DFT results

We ran PBEsol on NiPd3Pt4Sn4 (Cm, #8) and found that its density of states within about 0.4 eV of the Fermi level is 0.344 states/eV per atom.

When a neutral Ta vacancy in Ta3Pt (Pm-3n) (32-atom cell, Ta-rich) is calculated with PBEsol, the formation energy is 2.4 eV.

We ran TASK on Ca_{La} in double perovskite GeLa2MgO6 (1/8 substitution) and found that its net spin moment of the cell is 0.990 μB and its largest spin moment on one atom is 0.047 μB.

We ran HISS on F_{O} (next to 4 La) in pyrochlore Ir2La2O7 (1/28 substitution) and found that its density of states within about 0.4 eV of the Fermi level is 0.195 states/eV per atom.

When Ge_{Ag} in AgCNO (P21/m, #11) (1/8 substitution) is calculated with DD-r2SCANH (remark: doubtful), the calculated widest gap near the Fermi level is 2.308 eV.

When NbO6Ta2 (P42/mnm, #136) is calculated with r²SCAN, the lattice constant a is 4.946 Å and the lattice constant c is 8.693 Å.

We ran rMGGAC on fcc Fe (Fm-3m) and found that its density of states within about 0.4 eV of the Fermi level is 0.793 states/eV per atom, its spin polarisation near the Fermi level is -72.80 % and its largest spin moment on one atom is 2.978 μB. In experiments on it, the ordered moment is 0.7 μB (γ (fcc), for Fe, approximate, metastable γ-Fe at low temperature).

When In substituting for Hg (site 3 of 5) in Hg5ZnTe6 (P3m1) (1 in 15) is calculated with r²SCAN, the lattice constant a is 4.638 Å, the lattice constant c is 22.32 Å, the mean distance from the doped site to its 4 nearest neighbours is 2.834 Å and the change in volume per atom is 0.937 %.